Calculated properties

Within B3LYP-D4/C-PCM with 12 explicit outer waters, the aqueous species Ni(NH2OH)(OH)(H2O)4⁺ (octahedral, triplet, ligand bound by 1 amine N, protonated at O on N; ligand, in any protonation state: hydroxylamine) is found to have an average Ni–N(amine) bond length of 2.112 Å, an average nickel–hydroxide bond distance of 2.054 Å, a mean Ni–O(H2O) bond length of 2.135 Å, a number of solute–H···OH₂ hydrogen bonds to the outer waters of 9 and a number of solute–outer water hydrogen bonds with the solute as acceptor of 6.